First-principles data

Within HSE06, the (0001) surface of AgSnCl3 [R-3] (12.0 Å film) is found to have a valence band maximum below the vacuum level of 7.36 eV.
Within r²SCAN+SOC, the V3Mo (010) surface [Cmcm] (slab thickness = 16.8 Å) is found to have a work function of 4.73 eV.
CoPt2Ni2 [R3m] was studied in r2SCAN, where its volume equals 13.0 A^3/atom.
Within PET-MAD-S 1.6 (machine-learned potential), ordered Mg0.8Cd0.2Te [R3m] is found to have an elastic stiffness c44 of 10.81 GPa, a Poisson's ratio (Voigt–Reuss–Hill average) of 0.348, a longitudinal sound speed in the polycrystalline material of 3.547 km/s, a transverse sound velocity vt of the polycrystalline aggregate of 1.713 km/s and a Debye temperature (elastic) of 176.9 K.
A neutral Ag-on-Pd antisite (site 2 of 5) in MnPd14Ag [P4/mmm] (32-atom cell, from the pure elements) was studied in PBEsol, where its formation energy equals -0.12 eV.
Ag(Mn) in SrCaMnSe3 [Cmcm] (1 out of 6) was studied in vdW-DF (remark: not the ground state; doubtful: it includes the strain energy of another functional's geometry), where its substitution energy equals 1.00 eV.
Within GAM, the Au2Ag3Zn6 (100) surface [C2/m] (slab thickness = 6.2 Å) (remark: doubtful) is found to have a work function of 4.06 eV.
Pt(Ru) in RuAl5 [I4/mcm] (1 out of 8) was studied in PBEsol, where its density of states N(E) averaged over approximately EF ± 0.4 eV equals 0.420 states/eV per atom.
Within HSE12s, a neutral Fe vacancy in ZrFeNiSi2 [I-4m2] (25-atom cell) is found to have a density of states N(E) averaged over approximately EF ± 0.4 eV of 0.237 states/eV per atom.
Within PBEsol, Cs2Na2Tl2BiSb [Pm] (remark: doubtful: the gap is so narrow that the bands may be inverted) is found to have a mh* (harmonic average over directions) of 0.361 m0.
A neutral Ir vacancy (11-fold site) in ScIr6Si4 [P-6m2] (33-atom cell) was studied in HSE06, where its density of states N(E) averaged over approximately EF ± 0.4 eV equals 0.229 states/eV per atom.
Within LDA, the SrBiO2Br (010) surface [P21/m] (slab thickness = 10.6 Å) (remark: doubtful: it includes the strain energy of another functional's geometry) is found to have a γ_surf of 0.69 J/m².